First-principles data

1. In2O3 (Ia-3) with Mn on 3.12% of the In sites (9.5×10²⁰ cm⁻³), periodic array of neutral dopants, site beside 6 O, at the undoped r2SCAN lattice, site symmetry 2, no spin-orbit coupling: LAK on r2SCAN geometries (remark: not checked against measurements; another form is close in energy, and other methods may prefer it) theoretical band center of the lowest spin-majority impurity band in the band gap, measured from the valence band maximum 0.12 eV, theoretical lowest majority-spin in-gap impurity band, lower edge relative to the valence band maximum 0.08 eV, theoretical upper edge of the lowest majority-spin in-gap impurity band above the VBM 0.17 eV, filling fraction of the lowest in-gap impurity band in the majority spin channel 100 %, percentage of the lowest majority-spin impurity band in the gap residing on Mn 29 %, Mn-neighbor share of the lowest majority-spin in-gap impurity band 32 %
2. cubic BN (F-43m) with a 1.56% Ge fraction on the N sublattice (1.3×10²¹ cm⁻³), neutral dopants in a periodic supercell, lattice constants fixed at the undoped r2SCAN values, 3m site symmetry, without SOC: r2SCAN (remark: not checked against measurements; another form is close in energy, and other methods may prefer it) theoretical band center of the lowest spin-majority impurity band in the band gap, measured from the valence band maximum 1.42 eV, theoretical lowest majority-spin in-gap impurity band, lower edge relative to the valence band maximum 1.19 eV, theoretical upper edge of the lowest majority-spin in-gap impurity band above the VBM 1.75 eV, filling fraction of the lowest in-gap impurity band in the majority spin channel 100 %, percentage of the lowest majority-spin impurity band in the gap residing on Ge 32 %, Ge-neighbor share of the lowest majority-spin in-gap impurity band 28 %